Calculated properties

bare Al(111), reaction Mo(CO)6 → Mo(CO)5* + CO* (dissociative adsorption), 1.10 nm² cell
functional: RPBE//r²SCAN+rVV10
remark: r2SCAN+rVV10 missed its lab check on barriers
E_rev‡, largest minimum-to-saddle rise: 0.94 eV

otherwise H-covered Ge(001)-2×1, reaction SiH2Cl* + H* → SiH2* + HCl(g) (elimination from an adsorbed fragment; the group's Cl leaves with the other site's H) at the two atoms of one dimer (Ge-SiH2Cl and Ge-H), 2.56 nm² cell
functional: HSE06-D3(BJ)//r²SCAN+rVV10
remark: not checked against measurements; a lower path may exist; the path's product lies well above the lowest
Ea,rev (from adsorbed products): 0.30 eV